Calculated properties

[ωB97X-D3(BJ)] gaseous In(O2CH), name: (formato)indium: Hirshfeld charge on the In atom = 0.43 e, Hirshfeld charge on the formato ligand = -0.43 e
[ωB97X-D3(BJ)] gaseous InH2(SiMe3), name: dihydrido(trimethylsilyl)indium: Hirshfeld charge on the In atom = 0.35 e, Hirshfeld charge on each lone H on the central In = -0.17 e, Hirshfeld charge on the trimethylsilyl ligand = -0.02 e
[ωB97X-D3(BJ)] gaseous InCl3(OH2)⁺, doublet, cation of: aquatrichloroindium: Hirshfeld charge on the In atom = 0.74 e, least positive Hirshfeld charge on one Cl atom = -0.12 e, most positive Hirshfeld charge on one Cl atom = 0.04 e, Hirshfeld charge on the aqua ligand = 0.31 e, Hirshfeld spin population on the In atom = 0.01, lowest Hirshfeld spin population on one Cl atom = 0.00
[ωB97X-D3(BJ)] gaseous InMeI2, name: diiodo(methyl)indium: Hirshfeld charge on the In atom = 0.50 e, Hirshfeld charge on the methyl ligand = -0.12 e, Hirshfeld charge on each I atom = -0.19 e
[ωB97X-D3(BJ)] gaseous InH3(C2H4), name: (ethylene)trihydridoindium: Hirshfeld charge on the In atom = 0.33 e, Hirshfeld charge on each lone H on the central In = -0.16 e, Hirshfeld charge on the ethylene ligand = 0.14 e
[ωB97X-D3(BJ)] gaseous InMeI⁺, singlet, cation of: iodo(methyl)indium: Hirshfeld charge on the In atom = 0.84 e, Hirshfeld charge on the methyl ligand = 0.07 e, Hirshfeld charge on the I atom = 0.09 e
[ωB97X-D3(BJ)] gaseous InH(NEtMe), name: (ethylmethylamido)hydridoindium: Hirshfeld charge on the In atom = 0.35 e, Hirshfeld charge on the lone H on the central In = -0.14 e, Hirshfeld charge on the ethylmethylamido ligand = -0.21 e, Hirshfeld spin population on the In atom = 0.72, Hirshfeld spin population on the lone H on the central In = 0.16, Hirshfeld spin population on the ethylmethylamido ligand = 0.12
[ωB97X-D3(BJ)] gaseous InH2I⁻, doublet, anion of: dihydridoiodoindium: Hirshfeld charge on the In atom = -0.09 e, Hirshfeld charge on each H atom = -0.21 e, Hirshfeld charge on the I atom = -0.48 e, Hirshfeld spin population on the In atom = 0.76, Hirshfeld spin population on each H atom = 0.08, Hirshfeld spin population on the I atom = 0.08
[ωB97X-D3(BJ)] gaseous InF(NH2), name: amidofluoroindium: Hirshfeld charge on the In atom = 0.56 e, Hirshfeld charge on the F atom = -0.39 e, Hirshfeld charge on the amido ligand = -0.18 e, Hirshfeld spin population on the In atom = 0.70, Hirshfeld spin population on the F atom = 0.08, Hirshfeld spin population on the amido ligand = 0.22
[ωB97X-D3(BJ)] gaseous InMe(OMe)⁻, singlet, anion of: methoxo(methyl)indium: Hirshfeld charge on the In atom = -0.06 e, Hirshfeld charge on the methyl ligand = -0.41 e, Hirshfeld charge on the methoxo ligand = -0.53 e
[ωB97X-D3(BJ)] gaseous InCl(NEtMe)⁻, singlet, anion of: chloro(ethylmethylamido)indium: Hirshfeld charge on the In atom = 0.00 e, Hirshfeld charge on the Cl atom = -0.50 e, Hirshfeld charge on the ethylmethylamido ligand = -0.50 e
[ωB97X-D3(BJ)] gaseous InMe3(thf)⁻, doublet, in loosely held pieces, anion of: trimethyl(tetrahydrofuran)indium (remark: the ion is at best metastable): Hirshfeld charge on the In atom = 0.10 e, Hirshfeld spin population on the In atom = 0.74
[ωB97X-D3(BJ)] gaseous InMe2Br⁺, doublet, cation of: bromodimethylindium: Hirshfeld charge on the In atom = 0.78 e, least positive Hirshfeld charge on one methyl ligand = 0.05 e, most positive Hirshfeld charge on one methyl ligand = 0.23 e, Hirshfeld charge on the Br atom = -0.05 e, Hirshfeld spin population on the In atom = 0.12, lowest Hirshfeld spin population on one methyl ligand = 0.08
[ωB97X-D3(BJ)] gaseous In(OMe)3⁻, doublet, anion of: trimethoxoindium: Hirshfeld charge on the In atom = 0.38 e, Hirshfeld charge on each methoxo ligand = -0.46 e, Hirshfeld spin population on the In atom = 0.73, Hirshfeld spin population on each methoxo ligand = 0.1
[ωB97X-D3(BJ)] gaseous InOCl⁺, doublet, cation of: chlorooxoindium: Hirshfeld charge on the In atom = 1.13 e, Hirshfeld charge on the O atom = -0.13 e, Hirshfeld charge on the Cl atom = 0.00 e, Hirshfeld spin population on the In atom = 0.03, Hirshfeld spin population on the O atom = 0.98, Hirshfeld spin population on the Cl atom = -0.01
[ωB97X-D3(BJ)] gaseous InMe2(NEtMe), name: (ethylmethylamido)dimethylindium: Hirshfeld charge on the In atom = 0.59 e, Hirshfeld charge on each methyl ligand = -0.18 e, Hirshfeld charge on the ethylmethylamido ligand = -0.24 e
[ωB97X-D3(BJ)] gaseous InCl2(NH3), name: amminedichloroindium: Hirshfeld charge on the In atom = 0.40 e, Hirshfeld charge on each Cl atom = -0.32 e, Hirshfeld charge on the ammine ligand = 0.25 e, Hirshfeld spin population on the In atom = 0.71, Hirshfeld spin population on each Cl atom = 0.12, Hirshfeld spin population on the ammine ligand = 0.05
[ωB97X-D3(BJ)] gaseous InH2(OH2)⁻, singlet, in loosely held pieces, anion of: aquadihydridoindium: Hirshfeld charge on the In atom = -0.29 e
[ωB97X-D3(BJ)] gaseous InH(OMe), name: hydrido(methoxo)indium: Hirshfeld charge on the In atom = 0.44 e, Hirshfeld charge on the lone H on the central In = -0.12 e, Hirshfeld charge on the methoxo ligand = -0.32 e, Hirshfeld spin population on the In atom = 0.69, Hirshfeld spin population on the lone H on the central In = 0.18, Hirshfeld spin population on the methoxo ligand = 0.13
[ωB97X-D3(BJ)] gaseous InMe, name: methylindium: Hirshfeld charge on the In atom = 0.28 e, Hirshfeld charge on the methyl ligand = -0.28 e
[ωB97X-D3(BJ)] gaseous InEtCl2, name: dichloro(ethyl)indium: Hirshfeld charge on the In atom = 0.63 e, Hirshfeld charge on the ethyl ligand = -0.08 e, Hirshfeld charge on each Cl atom = -0.28 e
[ωB97X-D3(BJ)] gaseous InMe(OiPr), name: isopropoxo(methyl)indium: Hirshfeld charge on the In atom = 0.43 e, Hirshfeld charge on the methyl ligand = -0.13 e, Hirshfeld charge on the isopropoxo ligand = -0.30 e, Hirshfeld spin population on the In atom = 0.63, Hirshfeld spin population on the methyl ligand = 0.23, Hirshfeld spin population on the isopropoxo ligand = 0.14
[ωB97X-D3(BJ)] gaseous InPhCl2, name: dichloro(phenyl)indium: Hirshfeld charge on the In atom = 0.62 e, Hirshfeld charge on the phenyl ligand = -0.07 e, Hirshfeld charge on each Cl atom = -0.27 e
[ωB97X-D3(BJ)] gaseous InH2⁺, singlet, cation of: indium dihydride: Hirshfeld charge on the In atom = 1.03 e, Hirshfeld charge on each H atom = -0.02 e
[ωB97X-D3(BJ)] gaseous In(iPr)3⁺, doublet, cation of: triisopropylindium: Hirshfeld charge on the In atom = 0.67 e, least positive Hirshfeld charge on one isopropyl ligand = 0.03 e, most positive Hirshfeld charge on one isopropyl ligand = 0.28 e, Hirshfeld spin population on the In atom = 0.13, lowest Hirshfeld spin population on one isopropyl ligand = 0.04, highest Hirshfeld spin population on one isopropyl ligand = 0.79
[ωB97X-D3(BJ)] gaseous InClBr⁻, singlet, anion of: bromochloroindium: Hirshfeld charge on the In atom = 0.02 e, Hirshfeld charge on the Cl atom = -0.51 e, Hirshfeld charge on the Br atom = -0.51 e
[ωB97X-D3(BJ)] gaseous InCl2(NEtMe)⁻, doublet, anion of: dichloro(ethylmethylamido)indium: Hirshfeld charge on the In atom = 0.27 e, Hirshfeld charge on each Cl atom = -0.42 e, Hirshfeld charge on the ethylmethylamido ligand = -0.42 e, Hirshfeld spin population on the In atom = 0.64, Hirshfeld spin population on each Cl atom = 0.08, Hirshfeld spin population on the ethylmethylamido ligand = 0.19
[ωB97X-D3(BJ)] gaseous InI⁻, doublet, anion of: indium monoiodide: Hirshfeld charge on the In atom = -0.46 e, Hirshfeld charge on the I atom = -0.54 e, Hirshfeld spin population on the In atom = 0.93, Hirshfeld spin population on the I atom = 0.07
[ωB97X-D3(BJ)] gaseous InBr3(py)⁺, doublet, cation of: tribromo(pyridine)indium: Hirshfeld charge on the In atom = 0.57 e, least positive Hirshfeld charge on one Br atom = -0.11 e, most positive Hirshfeld charge on one Br atom = 0.04 e, Hirshfeld charge on the pyridine ligand = 0.45 e, Hirshfeld spin population on the In atom = 0.01, lowest Hirshfeld spin population on one Br atom = 0.00
[ωB97X-D3(BJ)] gaseous InH3(NCMe), name: (acetonitrile)trihydridoindium: Hirshfeld charge on the In atom = 0.31 e, Hirshfeld charge on each lone H on the central In = -0.17 e, Hirshfeld charge on the acetonitrile ligand = 0.20 e
[ωB97X-D3(BJ)] gaseous InMe(hfac)⁺, singlet, cation of: (hexafluoroacetylacetonato)(methyl)indium: Hirshfeld charge on the In atom = 0.93 e, Hirshfeld charge on the methyl ligand = 0.08 e, Hirshfeld charge on the hexafluoroacetylacetonato ligand = -0.01 e
[ωB97X-D3(BJ)] gaseous InBr2I, name: dibromoiodoindium: Hirshfeld charge on the In atom = 0.51 e, Hirshfeld charge on each Br atom = -0.20 e, Hirshfeld charge on the I atom = -0.12 e